PBEsol predicts that Co (P63/mmc) (in shear on (10-10) along [-12-10], other stresses relaxed) (remark: not checked against measurements; the functionals may not fail in the same way) has an engineering shear strain at peak shear stress of 12.2 %.